| Compound | Symmetry | System | Theory | Bader charge on a single O atom at 1.9 Å from the defect centre [e] | Mean QTAIM charge q(O) of 2 atoms 2.0 Å from the centre of the defect [e] | Bader charge on a single Si atom at 2.7 Å from the defect centre [e] | Bader charge on a single Si atom at 3.1 Å from the defect centre [e] | Bader charge on a single O atom at 3.3 Å from the defect centre [e] | Bader charge on a single Si atom at 3.3 Å from the defect centre [e] |
|---|---|---|---|---|---|---|---|---|---|
| α-quartz SiO2 | P3221 | B on Si's site next to S on O's site, charge -1 | r2SCAN | -1.61 | -1.61 | 3.09 | 3.23 | -1.62 | 3.23 |